- C12H38B4N2O6 in P-1: r²SCAN+rVV10 carbon 2p occupation number per atom 2.8, occupied C 2p band center relative to the valence band maximum -5.06 eV, hydrogen 1s occupation number per atom 0.8, occupied H 1s band center relative to the valence band maximum -4.40 eV, boron 2p occupation number per atom 2.2, occupied B 2p band center relative to the valence band maximum -2.63 eV
- Ga6 La1 Sc1 in P4/mmm: r2SCAN lanthanum 5d occupation number per atom 2.6, occupied La 5d band centre relative to EF -2.59 eV, lanthanum 4f occupation number per atom 0.2, occupied La 4f band centre relative to EF -1.38 eV, scandium 3d occupation number per atom 2.0, occupied Sc 3d band centre relative to EF -1.98 eV
- Na2SeI6 in R-3: HSE06 calculated electronic band gap 2.32 eV
- Ca6PtP2 in P-62m: r²SCAN+rVV10 atomic volume 25.3 Å^3/atom